First-principles data

When the (100) facet of HgGeSb2 (I-42d) is calculated with r2SCAN+rVV10, the surface energy is 0.55 J/m2.

When the (001) surface of YNi9Zn2 (P4/mbm) is calculated with r²SCAN (remark: on the Ni side of (001), with the saddle 0.75 eV below the gas), the barrier to splitting gaseous H2S in r2SCAN is 0.00 eV.

We ran HSE06 on magnesium mercury cadmium telluride (MgHg2Cd2Te5) (I-4m2) and found that its computed least direct gap is 1.05 eV.

We ran the study of doping limits (r2SCAN, against HSE06's band edges) on zinc indium tin phosphide (ZnIn2SnP4) (I-4) and found that its p-type doping limit above the valence-band top is 0.36 eV and its n-type doping limit below the conduction-band bottom is 0.132 eV.

We ran r2SCAN+U+rVV10 on MgCr2F12 (P-1) (remark: the magnetic order is undecided) and found that its net magnetic moment is 0.13 μB/atom.

When In4SeS5 (Imma) is calculated with DD-RSH-CAM with spin-orbit coupling, the computed band gap is 1.67 eV.

We ran the study of doping limits (r2SCAN+rVV10, against HSE06's band edges) on TiGeO4 (Cmmm) and found that its n-type doping limit below the conduction-band bottom is -0.78 eV and its p-type doping limit above the valence-band top is 0.89 eV.

When lanthanum scandium silicide (LaSc2Si4) (Immm) is calculated with r²SCAN, the net magnetic moment is 0.00 μB/atom.

We ran r2SCAN+rVV10, with faces that a learned potential relaxed and DFT didn't on ZrGeO4 (I41/a) and found that its formation energy of a 5 nm particle, from slabs that a learned potential relaxed and DFT didn't is -2.738 eV per atom.

We ran G0W0 with the Wannier-Mott model (from r2SCAN) on tungsten molybdenum selenide (WMo3Se8) (P-6m2) (remark: estimated for the indirect exciton, with the direct one at 1.68 eV, and with the binding by the Wannier-Mott model) and found that its computed optical gap by G0W0 and the Bethe-Salpeter equation is 1.26 eV.

When the point defect Mg(i) in lanthanum titanium oxide (La2Ti2O7) (P2_1) is calculated with r2SCAN, against HSE06's band edges, the defect's deepest level, from the nearer band edge is 0.37 eV.

We ran r²SCAN on NiRu2Al3 intermetallic (Cmmm) and found that its volume is 12.8 Å³/atom.

We ran r²SCAN on α-Ti2Be17 and found that its volume is 8.8 Å³/atom.

When pyrochlore Sc2Ge2O7 is calculated with r²SCAN, the depth of the self-trapped hole's level is 1.57 eV and the hole self-trapping energy is 0.549 eV.

When TiSi2O6 (C2) is calculated with DD-r2SCANH, the computed band gap is 8.44 eV.

When bismuth aluminum bromide (Bi5Al3Br12) (R-3c) is calculated with HSE06, the computed band gap is 2.19 eV.

We ran r2SCAN+rVV10 on potassium zinc telluride (K2Zn3Te4) (Ibam) and found that its formation energy is -0.79 eV/atom.

When SrMn7O12 (Im-3) is calculated with r²SCAN, the density is 5.45 g/cm³, the energy above competing phases is -13 meV/atom, the cohesive energy is 5.15 eV/atom and the states at Fermi level is 0.13 per eV per atom.

We ran r²SCAN on cadmium zinc sulfide (CdZn4S5) (P3m1) and found that its electronic permittivity by r2SCAN is 5.43. As measured, Cd0.2Zn0.8S (alloy) has an electronic permittivity of 5.1 (infrared reflection).

We ran PBEsol on yttrium hafnium nitride (Y5Hf3N8) (R-3m) and found that its formation energy is -1.91 eV/atom.

We ran r²SCAN on FeGa4Al intermetallic (I4/mcm) and found that its volume is 15.8 Å³/atom.

When Cs12CrIr3F28 (Immm) is calculated with r²SCAN, the formation energy is -2.64 eV/atom.

We ran r²SCAN on strontium iridium oxide (Sr2IrO3) (Immm) and found that its bulk modulus is 121 GPa.

When the (010) facet of calcium tin oxide (Ca7Sn3O2) (Cmmm) is calculated with r²SCAN, the adsorption energy of H by r2SCAN is -0.25 eV.